DFT results

| crystal | theory | remark | segregation energy, E_seg, with respect to the most stable bulk site in Ru (negative for attraction) [eV] |
|---|---|---|---|
| O diffusion along the Σ13 (31-40)[0001] symmetric tilt grain boundary in hcp Ru | DFT-PBEsol | the same calculation in r2SCAN missed its lab check | -1.99 |